With r2SCAN, we obtain for Th4CSe3 (Cmmm) a ρ<sub>calc</sub> of 9.86 g/cm³, an energy relative to competing phases of 47 meV/atom, an E<sub>coh</sub> of 6.32 eV atom⁻¹ and an electronic density of states at the Fermi level N(E<sub>F</sub>) of 0.66 per eV per atom.
With r2SCAN, we obtain for Co5Al6 (P-3m1) a ρ<sub>calc</sub> of 5.62 g/cm³, an energy relative to competing phases of 65 meV/atom, an E<sub>coh</sub> of 4.55 eV atom⁻¹ and an electronic density of states at the Fermi level N(E<sub>F</sub>) of 0.45 per eV per atom.
Calculations on Be1 Bi2 Ti6 (P-62m, no. 189) with r2SCAN yield a ρ<sub>calc</sub> of 7.25 g/cm³, an energy relative to competing phases of -14 meV/atom, an E<sub>coh</sub> of 4.28 eV atom⁻¹ and an electronic density of states at the Fermi level N(E<sub>F</sub>) of 0.64 per eV per atom.
With r²SCAN+rVV10, we obtain for O8 Pb2 Ti3 (C2/m, no. 12) a ρ<sub>calc</sub> of 6.43 g/cm³, an energy relative to competing phases of 39 meV/atom and an E<sub>coh</sub> of 6.09 eV atom⁻¹.
With r²SCAN+rVV10, we obtain for Cl6 Rb2 Sn1 (Fm-3m, no. 225) a ρ<sub>calc</sub> of 3.32 g/cm³, an energy relative to competing phases of -163 meV/atom and an E<sub>coh</sub> of 3.28 eV atom⁻¹.
With r2SCAN, we obtain for Rb2Li2SiO4 (P-1) a ρ<sub>calc</sub> of 3.60 g/cm³, an energy relative to competing phases of -18 meV/atom and an E<sub>coh</sub> of 4.69 eV atom⁻¹.
Calculations on Mn1 Sb2 Sc6 (P-62m, no. 189) with r2SCAN yield a ρ<sub>calc</sub> of 4.59 g/cm³, an energy relative to competing phases of -22 meV/atom, an E<sub>coh</sub> of 4.25 eV atom⁻¹ and an electronic density of states at the Fermi level N(E<sub>F</sub>) of 0.47 per eV per atom.
Calculations on As1 K3 (P6<sub>3</sub>/mmc, no. 194) with r²SCAN+rVV10 yield a ρ<sub>calc</sub> of 2.19 g/cm³, an energy relative to competing phases of -95 meV/atom and an E<sub>coh</sub> of 1.93 eV atom⁻¹. As measured, it has a density of 2.14 g/cm³ (hexagonal, calculated density).